Q: What does r²SCAN+rVV10 give for a self-trapped electron in 1T-HfSe$_{2}$ (remark: no self-trapped carrier was found)?
A: The polaron binding energy is 0.00 eV.

Task: estimate the DFT (r2SCAN) result for a self-trapped hole in lithium niobate-type MgTiO$_{3}$.
Answer: polaron binding energy 0.64 eV, level energy relative to the VBM (E − E$_{VBM}$) 1.81 eV, lattice deformation energy 1.17 eV and hopping barrier 0.07 eV

Q: What does DFT (r2SCAN) give for a self-trapped hole in Ag$_{3}$NSeO$_{3}$ (R3c) (remark: no self-trapped carrier was found)?
A: The polaron binding energy is 0.00 eV.

Task: estimate the DFT (r2SCAN) result for a self-trapped electron in BaSn(PO4)2 (C2/m).
Answer: polaron binding energy 1.06 eV, trap level below the conduction band edge 2.92 eV, lattice deformation energy 1.86 eV and hopping barrier 0.73 eV

Q: What does DFT (r2SCAN) give for a self-trapped hole in ordered CuGaTe$_{0.5}$S$_{1.5}$ (C2) (remark: no self-trapped carrier was found)?
A: The polaron binding energy is 0.00 eV.

Q: What does DFT (r2SCAN) give for a self-trapped hole in Ca3Al2P4 (C2/c) (remark: no self-trapped carrier was found)?
A: The polaron binding energy is 0.00 eV.

Q: What does DFT (r2SCAN) give for a self-trapped hole in La$_{2}$Ti$_{2}$O$_{7}$ (P2$_{1}$)?
A: The polaron binding energy is 0.61 eV, the level energy relative to the VBM (E − E$_{VBM}$) is 1.70 eV and the lattice deformation energy is 1.09 eV.

Q: What does DFT (r2SCAN) give for a self-trapped hole in ZrGe$_{2}$O$_{6}$ (C2/c)?
A: The polaron binding energy is 0.86 eV, the level energy relative to the VBM (E − E$_{VBM}$) is 2.84 eV, the lattice deformation energy is 1.95 eV and the hopping barrier is 0.32 eV.

Task: estimate the DFT (r2SCAN) result for a self-trapped hole in BiCuPdSe3 (P212121) (remark: no self-trapped carrier was found).
Answer: polaron binding energy 0.00 eV

Task: estimate the DFT (r2SCAN) result for a self-trapped hole in Ca7NbSi4O17F (Pc).
Answer: polaron binding energy 1.06 eV, level energy relative to the VBM (E − E$_{VBM}$) 2.55 eV and lattice deformation energy 1.49 eV

Q: What does DFT (r2SCAN) give for a self-trapped electron in zircon-type ScAsO$_{4}$ (I4$_{1}$/amd)?
A: The polaron binding energy is 0.73 eV, the trap level below the conduction band edge is 2.80 eV, the lattice deformation energy is 2.07 eV and the hopping barrier is 0.73 eV.

Task: estimate the DFT (r2SCAN) result for a self-trapped electron in ekanite (Ca$_{2}$ThSi$_{8}$O$_{20}$) (remark: no self-trapped carrier was found).
Answer: polaron binding energy 0.00 eV